Calculated properties

At the LAK on r2SCAN geometries level, an O atom (neighbours Ga at 1.86 Å (which has 4 O), Ga at 1.87 Å (4 O), Ga at 1.92 Å (4 O); 2.36 Å from the defect) at an O vacancy (charge 0; the missing O was bonded to 3 Ga; nearest metals Ga at 1.6 Å, Ga at 1.8 Å, Ga at 2.1 Å, Ga at 3.1 Å and Ga at 3.3 Å) in amorphous Ga2O3 (a-Ga2O3) (remark: such values missed their lab check; a learned potential made the glass) shows a quadrupole coupling C_Q of ¹⁷O of 6.09 MHz and a field-gradient asymmetry η of 0.46. At the PBEsol on rescaled r2SCAN geometries level, one additional F atom incorporated in an amorphous Ti37Al27C36 matrix (mean over cells, most stable site half filled in equilibrium with ideal F2 gas) (remark: not checked against measurements; a site's energy may be too low, if the glass itself settled; a cell of the glass isn't fully settled; a most stable site has a host atom moved to another place, and a lower one may have been missed; the glass itself settled at a site, which makes this unsure; a learned potential made the glass) shows a log10 of the gas pressure in bar (25 °C) of -116.6, a log10 of the gas pressure in bar (100 °C) of -91.4 and a log10 of the gas pressure in bar (400 °C) of -47.0. At the r2SCAN+rVV10//rev-vdW-DF2 level, CHNH* → CNH* + H* on the Al-terminated Ni2Al3(10-11) surface (remark: not checked against measurements) shows a reaction energy (each species adsorbed separately) of 0.85 eV. At the HSE06 level, Sr on B's site in zinc-blende BP (space group F-43m) (remark: not converged with the cell's size; not checked against measurements) shows a zero phonon line (hole capture at charge -1) of 1.07 eV. At the rev-vdW-DF2 level, an ordered monolayer of the carboxylic acid C7H6O2 (R-COOH → RCOO* + H*, R = phenyl, H* on a surface anion) on clean rutile SnO2(110) (2.33 molecules per nm², 1 per cell) (remark: sensitive to the slab's thickness) shows a mean number of bonds to the surface of 2 per molecule and a mean bond length from the molecule's O to the surface's Sn of 2.17 Å. According to r2SCAN on r2SCAN+rVV10 geometries, a surface O atom (bonded to 2 Zr, and to Hf of the adsorbate; 0.7 Å below the adsorbate-free surface's top heavy atom; one of 2 alike) beside the adsorbed product of the step O-H* + Hf(NMe2)4 → O-Hf(NMe2)3* + HNMe2 on hydroxylated monoclinic ZrO2(001) surface (7.5 bridging OH/nm²) (coverage 0.93 per nm²) (remark: the product may have lower forms) has a Bader charge of O (ground state) of -1.32 e, a Bader charge of O (with the core hole, counting its charge) of -0.81 e and a range of the initial-state O 1s shifts over the like atoms (highest less lowest) of 0.33 eV. At the DD-PBE0 on HSE06 geometries level, interstitial Pt in 4H-SiC (space group P63mc) (4H polytype, charge -1, spin 1/2, about C1 symmetry, nucleus: Si with 4 C at 1.79 to 1.90 Å, 2.75 Å from the atom with the most spin) (remark: the isotropic part lacks core polarization) shows an isotropic ²⁹Si hyperfine coupling a of -42.1 MHz and an axial ²⁹Si hyperfine coupling b (A∥ = a + 2b) of -0.74 MHz. According to LDA, an antiparallel bilayer of GaSe-type InS in AbbA AccA stacking (sites lettered from the bottom, anions in capitals) (remark: not checked against measurements) has an energy relative to AbbA BaaB stacking of 72.32 meV per unit cell and an interlayer spacing between the facing atomic planes of 3.600 Å. According to r2SCAN on r2SCAN+rVV10 geometries, a C atom (in a molecule with no bond to the surface; bonded to H and 2 C; one of 2 alike) of intact adsorbed pyrrole on clean (111) surface of copper (coverage 1.14 per nm²) has a Bader charge of C (ground state) of 0.01 e and a range of the initial-state C 1s shifts over the like atoms (highest less lowest) of 0.06 eV. According to DD-PBE0 on HSE06 geometries, the (Ga_Hf + Si_Hf) complex in HZO (HfZrO4) (space group Pc) (polar orthorhombic phase, Hf and Zr in alternate (001) planes, charge 0, spin 1/2, about C1 symmetry, nucleus: Zr with 7 O at 2.04 to 2.33 Å, 3.45 Å from the atom with the most spin) (remark: a lower, rearranged state exists; the isotropic part lacks core polarization) has an axial ⁹¹Zr hyperfine coupling b (A∥ = a + 2b) of 0.19 MHz. According to HSE06 ΔSCF on r2SCAN geometries, a Zn atom (with a share of the trapped electrons; neighbours O at 1.96, 2.07 and 2.16 Å; nearest metal Ga at 2.42 Å; 1.78 Å from the defect) at an O vacancy with one H 2.2 Å away (charge -1; as H on metal; the missing O was bonded to 1 In, 1 Ga and 2 Zn; the metals nearest to the vacant site are Ga at 1.7 Å, Zn at 1.8 Å, Zn at 2.3 Å, In at 2.4 Å and Zn at 2.9 Å) in non-crystalline InGaZnO4 formed by cooling at 3 kelvin per picosecond (remark: not checked against measurements; a learned potential made the glass; metals trap two of the electrons, and in HSE06 such forms are almost never as stable as charge +1; without the cell's charged background, about 0.2 eV higher per unit of positive charge) has a core-level Zn 2p binding-energy shift (relative to its element's mean in the defect-free film) of -0.05 eV. At the rev-vdW-DF2 on r2SCAN+rVV10 geometries level, one Cs adatom on freestanding monolayer h-BN with a ring vacancy of six atoms (remark: the same calculation in r2SCAN+rVV10 missed its lab check) shows a binding energy (at its deepest site, against the free atom, positive if bound) of 2.90 eV, an energy relative to the free atom (at the transition state for passing through) of -2.63 eV, an energy relative to an adatom on the pristine sheet (at its deepest site) of -2.60 eV and an energy relative to an adatom on the pristine sheet (at the transition state for passing through) of -2.33 eV. According to HSE06-D3(BJ) on r2SCAN+rVV10 geometries, a bilayer of GaSe-type GaInSe2 (Se-In-Ga-Se from the bottom) on SnSe2 in AbC BaaB stacking (sites lettered from the bottom, anions in capitals, strained to a common lattice) (remark: not checked against measurements) has an electrostatic potential step (vacuum above minus below) of 283.8 mV. According to r2SCAN+rVV10//rev-vdW-DF2, the reaction MoO(acac)2(OH)* → MoO2(acac)2* + H* on Mo(111) (acac: acetylacetonate) (remark: the same calculation in rev-vdW-DF2 missed its lab check; close to its periodic image, so may depend on the cell's size; the barrier may be far too high, as the path may not begin at the reactant's lowest pose) has an activation barrier from the adsorbed reactant of 2.01 eV. According to r2SCAN, interfacial diffusion of Mg at the Cu(111)/Ti(0001) coincidence interface (matched at 4:3 surface cells, rotated by 30°, Ti strained by -0.6% and -0.6%) (remark: this method missed its lab check; an idealized interface) has an activation energy including any defect formation (along [-101]) of 1.61 eV and an activation energy including any defect formation (along [1-21]) of 1.61 eV. At the r2SCAN level, the (S_As + Si_Ga) complex in zinc-blende gallium(III) arsenide (space group F-43m) (charge 0, atom: S with 3 Ga at 2.34 to 2.35 Å, part of the defect) shows a Bader charge of S (ground state) of -0.89 e. At the RPBE on r2SCAN geometries level, Bi migration by the vacancy mechanism in Rh (space group Fm-3m) (on Rh's site, paired with a vacancy of Rh) (remark: the same calculation in r2SCAN missed its lab check on differences between solutes) shows an activation energy of diffusion with equilibrium vacancies of 2.94 eV and an activation energy of diffusion at a fixed vacancy concentration of 1.19 eV. At the ωB97M-V//r2SCAN+rVV10 level, the ligand transfer F* + Zn(CH3)2 → CH3* + ZnF(CH3), which hands CH3 to a top Zr atom (originally bonded to 6 F) on β-ZrF4 (-111) surface (1.80 nm² cell) (remark: r2SCAN+rVV10 missed its lab check on barriers) shows an activation barrier (from the adsorbed state) of 0.71 eV, a transition-state energy (relative to the separated reactants) of 0.18 eV, a reverse barrier (from the adsorbed products) of 0.09 eV and an overall barrier (largest rise from any state to a later one, desorption included) of 1.87 eV. According to r2SCAN, an isolated [0001] wire in vacuum, 0.95 nm in diameter, of vanadium disilicide (VSi2) (space group P6_222) (36 atoms per repeat, as V12Si24, 300 K, current along the wire) (remark: not checked against measurements; magnetic here, unlike the bulk, perhaps spuriously) has a ballistic conductance (Fermi level shifted by -0.2 eV) of 2.28 G₀, a ballistic conductance (Fermi level shifted by -0.1 eV) of 1.63 G₀, a ballistic conductance (Fermi level shifted by +0.1 eV) of 1.12 G₀ and a ballistic conductance (Fermi level shifted by +0.2 eV) of 1.71 G₀. According to HISS, Zn on Hf's site near the interface of amorphous HfO2 on amorphous InGaZn4O7 (1.1 Å into the amorphous HfO2 from interface 2, at a site bonded to 6 O, Fermi level at the VBM of amorphous InGaZn4O7, against hcp Zn and hcp Hf) (remark: one site in one model; not converged with the cell's size; a hybrid's energy for a metal is a doubtful reference; not checked against measurements) has a formation energy (charge -2) of 12.82 eV. At the r2SCAN+rVV10 on rev-vdW-DF2 geometries level, an ordered monolayer of the phosphonic acid C7H9O3P (R-PO(OH)2 → RPO3H* + ½ H2, R = benzyl) on (0001) face of bare cobalt (4.76 molecules per nm², 2 per cell) (remark: not checked against measurements; uncertain by about 0.2 μB) shows a change in the ferromagnetic slab's spin moment on coating of 0.2 μB per molecule. At the r2SCAN+rVV10 level, the band of the Si-H stretch of SiH bonded to two Ge and Si (one mode per cell) at the reacting site before the step Cl* + H* → HCl(g) (at neighbouring atoms of two dimers in one row (Si-Cl and Si-H)) on otherwise clean Si0.25Ge0.75(001)-2×1 (2.5 nm² cell) shows a mean length of the stretching bonds of 1.490 Å and a Cartesian force constant between the bond's two atoms (along the bond) of 16.4 eV/Å². At the HSE06 on r2SCAN geometries level, a Ga atom (bonded to 4 O; 3.59 Å from the defect) at interstitial H (charge -1; as H on metal; nearest metals Zn at 1.7 Å, Zn at 1.7 Å, Ga at 2.9 Å, Zn at 3.1 Å and Ga at 3.4 Å) in amorphous In-Ga-Zn-O (In:Ga:Zn = 1:3:6) (remark: such values missed their lab check; a learned potential made the glass; usually not the lowest form at this charge) shows a quadrupole coupling C_Q of ⁷¹Ga of 14.1 MHz. According to HSE06, a Mo-site Nb next to a Se-site O in an unsupported 2H-MoSe2 monolayer (remark: such sites, shapes and spins missed their lab check) has a distance from the Nb atom to its nearest neighbour, O (charge 0) of 2.00 Å, a Bader charge of the Nb atom (charge 0) of 1.71 e, a distance from the O atom to its nearest neighbour, Nb (charge 0) of 2.00 Å, a Bader charge of the O atom (charge 0) of -1.14 e, a net spin moment (charge -1) of 0.0 μB and a distance from the Nb atom to its nearest neighbour, O (charge -1) of 2.05 Å.